DFT results

Compound & System & Method & Remark & Gibbs free energy of the reactant complex relative to the separated reactants at 25 °C [kJ mol⁻¹] & Activation free energy from the separated reactants to the first transition state (Ga–O bond formation) at 25 °C [kJ mol⁻¹] & G$_{rel}$ of the 1st intermediate (intact bond, new metal-bound group other than H2O, T = 25 °C, referenced to separated reactants) [kJ mol⁻¹] & Free energy of the second transition state (2 hydrogen transfers) with respect to the isolated reactants at 25 °C [kJ mol⁻¹] & Relative free energy of the bond-intact second intermediate bearing a new non-aqua ligand on the metal (25 °C, sum of isolated reactants set to zero) [kJ mol⁻¹] & ΔG(TS3, Ga–Sb cleavage) vs. separated reactants at 25 °C [kJ mol⁻¹] \\
\hline
H$_3$PO$_4$-mediated Ga–Sb bond scission in the GaSb model cluster Ga(OH)$_2$(H$_2$O)-SbH$_2$ in water & with 3 extra explicit water molecules and 1 M etchant, route where the new group first attaches to the metal & ωB97M-V/SMD//B3LYP-D4 & this method missed its lab check; includes the metal's uptake of water; the metal may hold too few waters & -20.8 & 10.0 & -28.9 & 62.5 & 22.8 & 35.8 \\